Calculated properties

Task: estimate the r2SCAN with HSE06 band edges result for Se_N in orthorhombic Si2CN4 (silicon carbodiimide nitride) (No. 41) (on the 8b site with 1 C neighbours at a mean 1.21 Å) (remark: such peaks were too low in GaN; this method missed its lab check on levels).
Answer: vertical emission energy for radiative electron capture by the +1 state 1.73 eV